Q: What does PET-MAD-S 1.6 (machine-learned potential) give for the Ti_Ta defect in AlTa₄Ge (#124) (1 in 16)?
A: The substitution energy is -0.24 eV.

Task: estimate the PBEsol result for C substituting for N (site 5 of 7) in Hf3Zr3TiN7 (I4mm) (7.14% C).
Answer: D(E) averaged from about 0.4 eV below to about 0.4 eV above E_F 0.327 states/eV per atom